Calculated properties

bare W(110) surface, one impact of a neutral 5 eV H atom, incident along the normal, on a line that passes 0.87 Å from W at the top and 0.84 Å from W 2.1 Å below the top, slab at 0 K
functional: r2SCAN molecular dynamics
remark: not checked against measurements; one trajectory, not a mean; leaves out the loss to the electrons, which may be larger
final polar angle of the scattered H atom relative to the surface normal: 79 degrees
angle between the incoming and outgoing velocity vectors of the reflected hydrogen: 101 degrees